Relaxed structures from a DFT study of these cases:
- interstitial C in Hf2Si (I4/mcm)
- C on Si's site near Si on Hf's site in Hf2Si (I4/mcm)
- C on Si's site in Hf2Si (I4/mcm)

They can include metastable forms and reference structures, such as a clean host or a free molecule. Learned potentials proposed many of the starting structures, and made any amorphous part.

A periodic cell (CHf128Si63), relaxed in r2SCAN:
192
Lattice="-13.1119 0 -10.3484 0 13.1119 -10.3484 0 -13.1119 -10.3484" pbc="T T T"
Hf -10.873 -1.023 -28.46
Hf -12.089 2.239 -28.46
Hf -12.084 -2.252 -25.872
Hf -8.804 -1.028 -25.869
Hf -10.86 1.028 -25.872
Hf -12.084 4.308 -25.869
Si -9.833 -3.279 -24.576
Si -6.548 0 -24.574
Si -9.833 3.279 -24.576
Hf -12.084 -4.312 -23.283
Hf -7.58 -2.25 -23.284
Hf -10.861 -1.028 -23.284
Hf -8.8 1.028 -23.283
Hf -12.084 2.251 -23.284
Hf -10.862 5.532 -23.284
Si -9.832 -3.28 -21.992
Si -6.547 0 -21.99
Si -9.832 3.28 -21.992
Hf -12.095 -8.825 -20.695
Hf -8.811 -7.594 -20.699
Hf -10.862 -5.532 -20.697
Hf -7.58 -4.304 -20.697
Hf -12.084 -2.252 -20.7
Hf -5.52 -2.247 -20.699
Hf -8.801 -1.028 -20.698
Hf -2.169 -0.998 -20.725
Hf -10.859 1.028 -20.7
Hf -4.287 1.017 -20.695
Hf -7.58 2.25 -20.697
Hf -12.084 4.31 -20.698
Hf -5.518 4.301 -20.699
Hf -8.807 5.532 -20.697
Hf -10.864 7.592 -20.699
Hf -12.114 10.943 -20.725
Si -9.845 -9.851 -19.41
Si -6.556 -6.556 -19.404
Si -9.833 -3.279 -19.404
Si -3.267 -3.261 -19.41
Si -6.551 0 -19.405
Si 0 0 -19.418
Si -9.833 3.279 -19.404
Si -3.261 3.267 -19.41
Si -6.556 6.556 -19.404
Si -9.851 9.845 -19.41
Hf -8.809 -12.086 -18.108
Hf -7.589 -8.809 -18.113
Hf -10.864 -7.589 -18.112
Hf -8.807 -5.529 -18.109
Hf -12.084 -4.308 -18.112
Hf -5.523 -4.302 -18.113
Hf -7.584 -2.25 -18.109
Hf -1.023 -2.239 -18.112
Hf -10.863 -1.027 -18.114
Hf -4.303 -1.026 -18.108
Hf -8.804 1.028 -18.112
Hf -2.239 1.023 -18.112
Hf -12.085 2.249 -18.114
Hf -5.523 2.248 -18.112
Hf -7.583 4.305 -18.109
Hf -1.026 4.303 -18.108
Hf -10.862 5.528 -18.109
Hf -4.302 5.523 -18.113
Hf -8.809 7.589 -18.113
Hf -12.086 8.809 -18.108
Si -9.837 -9.836 -16.817
Si -6.556 -6.556 -16.815
Si -9.835 -3.275 -16.817
Si -3.275 -3.275 -16.817
Si -6.557 0 -16.816
Si 0 0 -16.804
Si -9.837 3.277 -16.817
Si -3.275 3.275 -16.817
Si -6.556 6.556 -16.815
Si -9.836 9.837 -16.817
Hf -7.583 -10.862 -15.524
Hf -5.522 -8.81 -15.518
Hf -8.808 -7.582 -15.523
Hf -2.248 -7.591 -15.518
Hf -10.864 -5.52 -15.518
Hf -4.304 -5.53 -15.523
Hf -7.59 -4.302 -15.518
Hf -1.028 -4.308 -15.521
Hf -12.083 -2.251 -15.528
Hf -5.529 -2.249 -15.524
Hf -8.81 -1.027 -15.521
Hf -2.252 -1.028 -15.523
Hf -10.86 1.029 -15.528
Hf -4.308 1.028 -15.521
Hf -7.591 2.248 -15.518
Hf -1.028 2.252 -15.523
Hf -12.085 4.302 -15.521
Hf -5.53 4.304 -15.523
Hf -8.81 5.522 -15.518
Hf -2.249 5.529 -15.524
Hf -10.862 7.583 -15.524
Hf -4.302 7.59 -15.518
Hf -7.582 8.808 -15.523
Hf -5.52 10.864 -15.518
Si -3.265 -9.854 -14.218
Si -6.556 -6.556 -14.227
Si 0 -6.564 -14.226
Si -9.847 -3.258 -14.218
Si -3.279 -3.279 -14.228
Si -6.564 0 -14.226
Si 0 0 -14.225
Si -9.854 3.265 -14.218
Si -3.279 3.279 -14.228
Si -6.556 6.556 -14.227
Si 0 6.564 -14.226
Si -3.258 9.847 -14.218
Hf -5.519 -10.864 -12.932
Hf -7.581 -8.807 -12.935
Hf -1.011 -8.834 -12.931
Hf -4.301 -7.594 -12.933
Hf -8.811 -5.518 -12.933
Hf -2.25 -5.532 -12.935
Hf -12.101 -4.278 -12.931
Hf -5.531 -4.305 -12.935
Hf -1.028 -2.251 -12.936
Hf -7.593 -2.248 -12.932
Hf -10.949 -0.998 -12.905
Hf -4.312 -1.028 -12.934
Hf -8.834 1.011 -12.931
Hf -2.251 1.028 -12.936
Hf -12.114 2.163 -12.905
Hf -5.532 2.25 -12.935
Hf -7.594 4.301 -12.933
Hf -1.028 4.312 -12.934
Hf -10.864 5.519 -12.932
Hf -4.305 5.531 -12.935
Hf -8.807 7.581 -12.935
Hf -2.248 7.593 -12.932
Hf -5.518 8.811 -12.933
Hf -4.278 12.101 -12.931
Si -3.258 -9.855 -11.64
Si -6.556 -6.556 -11.642
Si 0 -6.565 -11.642
Si -9.854 -3.257 -11.64
Si -3.28 -3.28 -11.643
Si -6.565 0 -11.642
Si 0 0 -11.644
Si -9.855 3.258 -11.64
Si -3.28 3.28 -11.643
Si -6.556 6.556 -11.642
Si 0 6.565 -11.642
Si -3.257 9.854 -11.64
Hf -0.998 -10.943 -10.377
Hf -2.247 -7.592 -10.35
Hf -7.594 -4.301 -10.35
Hf -2.252 -1.028 -10.351
Hf -10.943 0.998 -10.377
Hf -7.592 2.247 -10.35
Hf -1.028 2.252 -10.351
Hf -4.301 7.594 -10.35
Hf -4.304 -5.532 -10.349
Hf -1.028 -4.31 -10.35
Hf -5.532 -2.25 -10.348
Hf -8.825 -1.017 -10.347
Hf -4.311 1.028 -10.35
Hf -5.532 4.304 -10.349
Hf -2.25 5.532 -10.348
Hf -1.017 8.825 -10.347
Si 0 -6.561 -9.056
Si -3.279 -3.279 -9.056
Si -6.561 0 -9.056
Si 0 0 -9.066
Si -3.279 3.279 -9.056
Si 0 6.561 -9.056
Hf -2.25 -5.528 -7.76
Hf -5.529 -4.305 -7.761
Hf -7.589 -2.248 -7.764
Hf -1.027 -2.249 -7.766
Hf -4.308 -1.028 -7.764
Hf -2.249 1.027 -7.766
Hf -5.528 2.25 -7.76
Hf -1.028 4.308 -7.764
Hf -4.305 5.529 -7.761
Hf -2.248 7.589 -7.764
Si 0 -6.555 -6.467
Si -3.275 -3.277 -6.469
Si -6.555 0 -6.467
Si 0 0 -6.463
Si -3.277 3.275 -6.469
Si 0 6.555 -6.467
Hf -1.027 -4.302 -5.172
Hf -2.251 -1.029 -5.179
Hf -4.302 1.027 -5.172
Hf -1.029 2.251 -5.179
Si 0 0 -3.966
Hf -0.998 -2.163 -2.557
Hf -2.163 0.998 -2.557
C 0 0 -0.948
